First-principles data

LiMgPd4Sn2 (space group No. 166) / DFT-r2SCAN / number of 4d electrons per palladium atom in filled states: 9.5 / EF-referenced center of mass of the occupied Pd 4d partial DOS: -3.30 eV / number of 5s electrons per tin atom in filled states: 1.4 / EF-referenced center of mass of the occupied Sn 5s partial DOS: -8.24 eV / number of 5p electrons per tin atom in filled states: 3.0 / EF-referenced center of mass of the occupied Sn 5p partial DOS: -3.60 eV